Simulation summary

## La4Si3 (I-43d)
DFT-HSE06 results
remark: doubtful: the average over energy may be far from the value at the Fermi level itself, and can even change the other way
D(E) averaged from about 0.4 eV below to about 0.4 eV above EF: 0.307 states/eV per atom

## La6CaTe8 (I4/mmm, no. 139), neutral interstitial H atom (H_i), cell size N_atoms = 30
DFT-r2SCAN results
remark: doubtful
D(E) averaged from about 0.4 eV below to about 0.4 eV above EF: 0.407 states/eV per atom

## TaZr2Ba3O9 (P-3m1, no. 164), neutral O vacancy (VO) (next to 2 Zr), cell size N_atoms = 30
DFT-PBEsol results
D(E) averaged from about 0.4 eV below to about 0.4 eV above EF: 0.250 states/eV per atom

## Y2IrNiB2N2 (P-4m2), neutral B-on-Ni antisite, 32-atom cell
DFT (LDA) results
D(E) averaged from about 0.4 eV below to about 0.4 eV above EF: 0.296 states/eV per atom

## Pd12InSb3 (P4/mmm), neutral In-on-Pd antisite (site 3 of 5), 32-atom cell
DFT-PBEsol results
D(E) averaged from about 0.4 eV below to about 0.4 eV above EF: 0.529 states/eV per atom

## WCs2OBrCl4 (I4mm, no. 107)
AM05 results
remark: doubtful: the average over energy may be far from the value at the Fermi level itself, and can even change the other way
D(E) averaged from about 0.4 eV below to about 0.4 eV above EF: 0.296 states/eV per atom

## As2Te5 (C2/m)
MS-B86bl results
D(E) averaged from about 0.4 eV below to about 0.4 eV above EF: 0.203 states/eV per atom

## Pd4Pt2La2B (I4/mmm, no. 139), Zn incorporated on the Pt sublattice (ZnPt), site fraction 1/8
TASK results
D(E) averaged from about 0.4 eV below to about 0.4 eV above EF: 0.309 states/eV per atom